First-principles data

- BaCaPd2Al4 in Amm2: r2SCAN (remark: metallic, and in good metals electrons carry most of the heat) electronic contribution to the thermal conductivity at room temperature (Wiedemann–Franz law) 29 W m⁻¹ K⁻¹, bulk-to-shear modulus ratio 1.71, longitudinal sound velocity vL 4.62 km/s, shear wave velocity 2.65 km/s, Debye sound velocity vD 2.94 km/s, Debye characteristic temperature 309 K, lower limit of lattice thermal conductivity 0.69 W m⁻¹ K⁻¹
- BLi₂NaO₃ in P2₁/c: r2SCAN elastic modulus c44 48.8 GPa, elastic modulus c55 35.0 GPa, elastic modulus c66 46.1 GPa, elastic modulus c15 -10.2 GPa, elastic modulus c25 -2.5 GPa, elastic modulus c35 -6.1 GPa